Computed values

crystal & symmetry & method & remark & largest atomic moment [μB] & magnetisation [T] & size of the spin polarisation at Fermi level [%] & lead of parallel spins over the best other order [meV per magnetic atom] \\
\hline
CeSn$_{3}$ & #221 & r²SCAN & the magnetic order is undecided & 0.94 & 0.11 & 10 & 1 \\